Simulation summary

Formula; Space group; Case; Theory; Remark; Specific surface energy [J m⁻²]
Ca4RhAu3; R-3m; (10-10) surface, 5.7 Å film; DFT (PBEsol); -; 0.82
Nb2RuAl3; P63/mmc; (10-10) surface, 4.5 Å film; optB88-vdW; doubtful: it includes the strain energy of another functional's geometry; 1.98